With r2SCAN, we obtain for the (110) titanium mononitride surface (top layer TiN, then TiN) a specific surface energy of 2.96 J/m2. With r²SCAN+rVV10, we obtain for a random alloy of GeSe0.378Te0.622 (R3m) an E_f of -0.09 eV atom⁻¹. With r²SCAN+rVV10, we obtain for a self-trapped hole in Na2AuSb (Cmcm) (remark: no self-trapped carrier was found) a self-trapping energy E_ST of 0.00 eV. With HSE06, we obtain for a Va_V center in gurimite (barium orthovanadate) (remark: further charges may be stable) an E(3-/5-) - E_VBM of 4.23 eV and an E_CBM - E(3-/5-) of 1.16 eV. Calculations on a S_F center in strontium nitride fluoride (Fd-3m) (optimal growth conditions for forming the defect) with r²SCAN with HSE06 band edges (remark: further charges may be stable) yield a formation energy (E_F = E_g/2) of 1.20 eV. Calculations on an Al_Sn center in ordered ZnSn0.5Si0.5P2 (I-4) with r²SCAN with HSE06 band edges yield an E(0/1-) - E_VBM of 0.04 eV and an E_CBM - E(0/1-) of 1.91 eV. With HSE06, we obtain for a Cl_O center in SnTe3O8 (Ia-3) (at (0.07, 0.14, 0.6) on a 48e lattice site) an E(1+/1-) - E_VBM of 3.27 eV and an E_CBM - E(1+/1-) of 1.39 eV. Calculations on a Va_O center in V2Te2O9 (P21/c) (at (0.19, 0.64, 0.95), Wyckoff 4e, for the growth condition that minimizes the defect's E_f) with r²SCAN with HSE06 band edges (remark: further charges may be stable) yield a formation energy E_f of the defect with charge +2 for a Fermi level at the top of the valence band of -3.50 eV and a formation energy E_f of the defect with charge +1 for a Fermi level at the top of the valence band of -1.40 eV. With r2SCAN, we obtain for the (001) Sr2Pb2EuCu3O8 surface (P4/mmm) (top layer half a plane of Cu, then PbO) a direction-averaged surface stress (tensile positive) of -1.0 N/m. With r²SCAN+rVV10, we obtain for a self-trapped hole in Sr3ScP3 (P21/c) a self-trapping energy E_ST of 0.08 eV, a level position above the VBM of 0.32 eV and a strain energy of the distorted lattice of 0.24 eV. With r²SCAN+rVV10, we obtain for anorpiment (diarsenic trisulfide) a NN As–S separation of 2.26 angstrom. Calculations on the (001) K2NaTlO3 surface (P21/c) (top layer O, then 2 K) with r2SCAN yield a shift of the outer O atoms toward the vacuum, relative to the slab midplane of -0.30 angstrom.